α-cristobalite SiO2(101) at a single-silanol coverage of 4.9 groups/nm², etch step (*O)3Sn(OH) + HF(g) → (*O)3SnF + H2O(g) (HF replacing OH; Sn in place of the reacting Si atom), cell area 1.63 nm² by HSE06-D3(BJ)//r²SCAN+rVV10 (remark: not checked against measurements; a lower adsorbed state, with the proton already passed, may exist) -> adsorption energy E_ads before reaction (negative = exothermic) -0.60 eV
amorphous-phase HfO2, θ(F) = 6.7 nm⁻², etch step *HfF4 + HF(g) → *HfF4-F + H (on 1 O) (HF splitting its H-F bond), reactant-state bonds at one Hf centre: r(Hf–O) = 1.96/2.03/2.03 Å, r(Hf–F) = 2.16/2.18/2.25/2.43 Å, cell area = 1.19 nm² by ωB97M-V//r²SCAN+rVV10 (remark: not checked against measurements; one patch of a glass that a learned potential made; one site of one small amorphous model; the surface is metastable, as it has a lower form) -> E_ads before reaction (negative = bound) -1.03 eV